Computed values

At the DFT-HSE06 level, a neutral vacant carbon site (site 1 of 3) in Sc$_8$C$_5$ [No. 12] (26 atoms per supercell) shows a density of electronic states g(E) within roughly 0.4 eV on either side of the Fermi level of 0.455 states/eV per atom. According to DFT-PBEsol, a neutral vacant tin site (site 2 of 2) in tin(IV) oxide [No. 62] (48-atom simulation cell, O-rich chemical potentials) has a ΔE$_f$ of 6.81 eV. According to DFT-PBEsol, the (110) surface of Hf3ZrCo2 [Pmc21] (11.4 Å film) has a density of electronic states g(E) within roughly 0.2 eV on either side of the Fermi level of 0.844 states/eV per atom. At the DFT (LDA) level, Pb substituting for Ga in In2GaAlAs4 [I-42m] (1 in 5) (remark: doubtful) shows a total spin moment m$_s$ of the cell of 0.198 μ_B and a maximum site-projected spin moment of 0.018 μ_B. At the DFT-PBEsol level, Mg2Pd4Sn3 [C2/m] (remark: without LO-TO splitting) shows a highest phonon wavenumber at q = 0 (without LO–TO splitting) of 253 1/cm. At the DFT-PBEsol level, InAlPSb [No. 11] shows a lattice constant a of 3.669 Å, a cell length b of 4.956 Å and a c-axis length of 9.741 Å. According to MS-B86bl, FeZn$_2$Al$_4$Ga$_2$ [No. 38] (remark: doubtful: it includes the strain energy of another functional's geometry) has an E$_{form}$ of -0.06 eV per atom. According to DFT-PBEsol, a tantalum substitutional on yttrium in YScPt$_2$ [No. 11] (sublattice concentration 1/8) has a density of electronic states g(E) within roughly 0.4 eV on either side of the Fermi level of 0.535 states/eV per atom. According to MACE-MPA-0 (machine-learned potential), a (10-11)-oriented nickel(II) stannate surface [No. 148] (8.6 Å slab) has a surface energy γ of 1.57 J m-2. At the DFT-PBEsol level, KNaO [Cmmm] shows a formation energy referenced to the P42/mnm phases of K$_2$O and Na$_2$O of 12.24 meV/atom. At the DFT-r2SCAN level, the (010) surface of YbBr2 [Pbcn] (8.1 Å film) shows a VBM depth below vacuum of 3.35 eV. According to DFT-PBEsol, a neutral vacant germanium site (site 5 of 5) in Ge$_5$S$_2$Se$_2$Te [No. 8] (30-atom supercell, elemental reference states) has a ΔE$_f$ of 0.43 eV. At the DFT-PBEsol level, CoAgCu$_5$ [No. 160] (remark: without LO-TO splitting) shows a highest phonon wavenumber at q = 0 (without LO–TO splitting) of 273 1/cm. At the mTASK level, Ca$_3$Mg$_2$Ag [No. 123] shows a density of electronic states g(E) within roughly 0.4 eV on either side of the Fermi level of 0.590 states/eV per atom. According to HISS, YZrZn$_2$ [No. 123] has a calculated energy gap of 0.00 eV. At the DFT-HSE06 level, a (001)-oriented Sr$_3$Au$_4$Cu$_2$ surface [No. 12] (8.4 Å slab) shows a calculated energy gap of 0.00 eV. According to HISS+SOC, Al$_5$InGa$_2$Sb$_4$As$_4$ [No. 1] has a volume of 26.9 Å^3/atom. According to v2-sregTM, a 2D form of MoVSe$_2$Te$_2$ [No. 6] (3 monolayers) (remark: doubtful) has a WF of 5.56 eV. At the DFT-HSE06 level, K$_2$TlInO$_4$ [No. 10] shows a calculated largest E$_g$ near the Fermi energy of 2.584 eV and a calculated energy of the lowest unoccupied state relative to the highest occupied state of 2.584 eV. According to DFT-r2SCAN, a neutral Ge-on-As antisite (next to 3 Ge) in Na2BeGeAs2 [P3m1] (54-atom cell) has an average outward relaxation of the first-neighbor shell around the defect of 0.067 Å and a largest atomic shift in the host crystal of 0.088 Å. According to DFT-r2SCAN, a (100)-oriented Ti$_2$Pt$_3$Zn surface [No. 12] (8.2 Å slab) has a WF of 4.14 eV. At the DFT-r2SCAN level, CsRbTc2F12 [R-3m] shows an E$_{form}$ of -2.50 eV per atom. According to r²SCAN+D3(BJ)-ATM, a gallium substitutional on zinc in YZnGe [No. 194] (sublattice concentration 1/12) has a density of electronic states g(E) within roughly 0.4 eV on either side of the Fermi level of 0.241 states/eV per atom. At the r²SCAN+SOC level, Ag substituting for Rh (next to 1 Co and 6 La) in La6Rh2CoPt [R3] (1 in 8) shows a ΔE$_{sub}$ of 1.57 eV.